Computed values

In2Ga2Te3S (space group Fmm2) | DFT (r2SCAN) (remark: doubtful: the cell and its end members may not have kept one structure) | energy of mixing from InGaTe2 and InGaS2 in the I4/mcm structure 17.01 meV/atom
In2Ga2TeS3 (space group Fmm2) | DFT-PBEsol (remark: doubtful: the cell and its end members may not have kept one structure) | energy of mixing from InGaTe2 and InGaS2 in the I4/mcm structure 24.47 meV/atom